* Nb2Mo5 (C2/m), +3% biaxial strain in the (001) plane: PET-OMAD-S (machine-learned potential) energy relative to the unstrained structure 30.55 meV per atom, mean in-plane normal stress in the tension-positive convention 10.07 GPa
* monoclinic Pd7Sn3 (#12), +3% biaxial strain in the (001) plane: PET-OMat-S (machine-learned potential) energy relative to the unstrained structure 13.51 meV per atom, mean in-plane normal stress in the tension-positive convention 4.252 GPa
* IrSn2 (Fm-3m), +0.8% biaxial strain in the (001) plane: PET-MAD-S 1.6 (machine-learned potential) energy relative to the unstrained structure 1.256 meV per atom, mean in-plane normal stress in the tension-positive convention 1.163 GPa
* orthorhombic MnPd5 (#38), -0.75% uniaxial strain along [100]: MACE-MPA-0 (machine-learned potential) energy relative to the unstrained structure 0.542 meV per atom, axial stress under uniaxial loading (tensile positive) -1.491 GPa
* orthorhombic CaN6 (#70), -2.4% biaxial strain in the (100) plane: DFT (PBEsol) energy relative to the unstrained structure 4.269 meV per atom, mean in-plane normal stress in the tension-positive convention -2.057 GPa
* Ti4AlN3 MAX phase, -1.2% biaxial strain in the (0001) plane: MACE-MPA-0 (machine-learned potential) energy relative to the unstrained structure 4.093 meV per atom, mean in-plane normal stress in the tension-positive convention -4.936 GPa
* monoclinic Sn3GeTe4 (#13), -3% uniaxial strain along [001]: DFT (PBEsol) energy relative to the unstrained structure 4.231 meV per atom, axial stress under uniaxial loading (tensile positive) -1.572 GPa
* tetragonal RhPt5 (#123), +4.5% biaxial strain in the (001) plane: r2SCAN meta-GGA (remark: doubtful) energy relative to the unstrained structure 38.96 meV per atom
* hexagonal VSn (#191), -2% biaxial strain in the (10-10) plane: SevenNet-l3i5 (machine-learned potential) energy relative to the unstrained structure 8.845 meV per atom, mean in-plane normal stress in the tension-positive convention -3.611 GPa
* tetragonal Ba4Hf3O10 (#139), -3% uniaxial strain along [001], other dimensions held: r2SCAN meta-GGA energy relative to the unstrained structure 13.04 meV per atom, axial stress under uniaxial loading (tensile positive) -9.168 GPa
* hexagonal CuCNS (#186), -4.5% uniaxial strain along [11-20], other dimensions held: CHGNet 0.3.0+D3(BJ) (machine-learned potential) energy relative to the unstrained structure -7.613 meV per atom, axial stress under uniaxial loading (tensile positive) 0.142 GPa
* CrB-type MoB, -1.6% uniaxial strain along [010]: r2SCAN+D3(BJ)-ATM energy relative to the unstrained structure 3.764 meV per atom, axial stress under uniaxial loading (tensile positive) -7.457 GPa